DFT results

Nb2CuZn2Al (space group Cmcm) / r2SCAN meta-GGA / K0 163 GPa
BN (boron nitride) (space group Fmm2) / r2SCAN+D4 / crystal density 2.29 g/cm^3 / energy relative to competing phases -1225 meV per atom; vs measured: BN (cubic (β), F-43m): density = 3480 kg/m³